Calculated properties

Within PET-MAD-S 1.6 (machine-learned potential), PdNb2Se3S3 (space group Cm, no. 8) (remark: doubtful: it includes the strain energy of another functional's geometry) is found to have an energy of mixing from PdNb2S6 and PdNb2Se6 in the C2/m structure of -0.393 meV/atom.